Computed values

anatase-type ZrO2(110) surface, thickness t = 7.1 Å by MACE-MPA-0 (machine-learned potential) => surface energy σ 1.45 J/m²; vs measured: ZrO2 (monoclinic, P21/c): mean surface energy 1.9 J/m² (surface enthalpy, derived from calorimetric data)
CsNC(010) surface in Amm2, orthorhombic, thickness t = 17.2 Å by LDA (remark: doubtful: it includes the strain energy of another functional's geometry) => surface energy σ 0.19 J/m²
PtPdSe4O10 in P-1, triclinic by r2SCAN+rVV10 (remark: doubtful: it includes the strain energy of another functional's geometry) => E_f -0.72 eV/atom
LaCeTe6 in Amm2, orthorhombic by PBE+D3 => computed bandgap 0.00 eV